Computed values

mBEEF run on AsGaS2Y4 (space group P2/m, #10), point defect Cl_S (site 2 of 2), sublattice concentration 1/8 finished: density of states within about 0.4 eV of the Fermi level = 0.273 states/eV per atom
HSE06 run on Al27Ir8Ta (space group R3m, #160), far configuration finished: density of states within about 0.4 eV of the Fermi level = 0.133 states/eV per atom
HISS run on Au4MgYZn2 (space group R-3m, #166) finished: density of states within about 0.4 eV of the Fermi level = 0.304 states/eV per atom
PBEsol run on N4NbTi3 (space group Pm-3m, #221), substitutional vanadium on the Nb site, sublattice concentration 1/4 finished: density of states within about 0.4 eV of the Fermi level = 0.460 states/eV per atom
r2SCAN run on CuLa2Si (space group R3m, #160) finished: density of states within about 0.4 eV of the Fermi level = 0.680 states/eV per atom
PBEsol run on B4Ta3 (space group Immm, #71), point defect Bi_Ta (7-fold site), sublattice concentration 1/15 finished: density of states within about 0.4 eV of the Fermi level = 0.283 states/eV per atom
r2SCAN+rVV10 run on PdSe6Ta2 (space group C2/m, #12), neutral point defect V_Se (site 2 of 3), supercell of 27 atoms finished: density of states within about 0.4 eV of the Fermi level = 0.198 states/eV per atom
HSE06 run on LaTa2Ru3 (space group P4/mmm), neutral Ru-on-Ta antisite, 24-atom cell finished: density of states within about 0.4 eV of the Fermi level = 0.479 states/eV per atom
rev-vdW-DF2 run on YAuSi (space group P-6m2), neutral Si-on-Au antisite, 36-atom cell finished: density of states within about 0.4 eV of the Fermi level = 0.511 states/eV per atom
r2SCAN run on NiOZr3 (space group Cmcm, #63) finished: density of states within about 0.4 eV of the Fermi level = 0.663 states/eV per atom
LDA run on SSc2 (space group P4/nmm, #129), neutral point defect O_i, supercell of 24 atoms finished: density of states within about 0.4 eV of the Fermi level = 0.837 states/eV per atom
PBEsol run on CO2Ti6 (space group Pnnm, #58), neutral point defect V_Ti (site 1 of 2), supercell of 36 atoms finished: density of states within about 0.4 eV of the Fermi level = 0.754 states/eV per atom
r2SCAN run on Sc8Se (space group P-62m, #189), neutral point defect Sc_i, supercell of 27 atoms finished: density of states within about 0.4 eV of the Fermi level = 1.109 states/eV per atom
r2SCAN+SOC run on θ-Al2Cu, point defect Sb_Al, Sb doping level: 3.12% finished: density of states within about 0.4 eV of the Fermi level = 0.291 states/eV per atom
HISS run on Sc10C2NCl15 (space group P1) finished: density of states within about 0.4 eV of the Fermi level = 0.256 states/eV per atom
r2SCAN run on AlCNbW (space group P-3m1, #164), neutral point defect V_C (next to 6 W), supercell of 32 atoms finished: density of states within about 0.4 eV of the Fermi level = 0.341 states/eV per atom
HSE06 run on Y5Ga3 (space group C2/m), neutral Y vacancy (site 3 of 4), 32-atom cell finished: density of states within about 0.4 eV of the Fermi level = 0.645 states/eV per atom
PBEsol run on IrMg6Zn (space group I4/mmm, #139), point defect Cd_Zn, sublattice concentration 1/9 finished: density of states within about 0.4 eV of the Fermi level = 0.318 states/eV per atom
r2SCAN+D3(BJ) run on As3Ga2In6N5 (space group P3m1, #156) finished: density of states within about 0.4 eV of the Fermi level = 0.096 states/eV per atom
optB88-vdW run on InIr7 (space group Fm-3m, #225) finished: density of states within about 0.4 eV of the Fermi level = 0.834 states/eV per atom
LDA run on A15 Cr3Ge finished: density of states within about 0.4 eV of the Fermi level = 0.770 states/eV per atom
MVS run on Ba2Rh (space group P-3m1, #164), neutral point defect C_i, supercell of 36 atoms finished: density of states within about 0.4 eV of the Fermi level = 0.639 states/eV per atom
optB88-vdW run on S7TaTeW3 (space group P1, #1), point defect Br_S (site 3 of 7), sublattice concentration 1/14 finished: density of states within about 0.4 eV of the Fermi level = 0.209 states/eV per atom
PBEsol run on AlNb2Ta3 (space group R-3m, #166) finished: density of states within about 0.4 eV of the Fermi level = 0.923 states/eV per atom
r2SCAN run on Sc3Se2Si (space group C2/c, #15) finished: density of states within about 0.4 eV of the Fermi level = 0.332 states/eV per atom
PBEsol run on MgPPt5 (space group P4/mmm, #123), point defect Sb_P, sublattice concentration 1/4 finished: density of states within about 0.4 eV of the Fermi level = 0.431 states/eV per atom
r2SCAN run on NbSn4Ti (space group I4/mcm, #140), neutral point defect V_Ti, supercell of 24 atoms finished: density of states within about 0.4 eV of the Fermi level = 0.471 states/eV per atom
r2SCAN+SOC run on Al4NbZr (space group F-43m, #216), point defect Hf_Zr, sublattice concentration 1/4 finished: density of states within about 0.4 eV of the Fermi level = 0.401 states/eV per atom
r2SCAN run on YRh2PdGa4 (space group R-3m) finished: density of states within about 0.4 eV of the Fermi level = 0.399 states/eV per atom
PBEsol run on MgOSc2Zr (space group P4/mmm, #123) finished: density of states within about 0.4 eV of the Fermi level = 0.630 states/eV per atom
r2SCAN run on CaMg2LaAg4 (space group R-3m), neutral La vacancy, 32-atom cell finished: density of states within about 0.4 eV of the Fermi level = 0.512 states/eV per atom
LDA run on C3Ge4Si5 (space group P3m1, #156) finished: density of states within about 0.4 eV of the Fermi level = 0.169 states/eV per atom